Calculated properties

Within LDA+U, phosphorus replacing oxygen (site 1 of 3) in thortveitite-type Cd2V2O7 (1 in 21) is found to have a net spin magnetization integrated over the cell of 1 Bohr magnetons and a maximum local spin moment of 0.657 Bohr magnetons.
Within DFT-PBE, orthorhombic TaW(010) surface in Imma, #74 (6.8 Å film) is found to have a surface formation energy of 2.9 J m-2.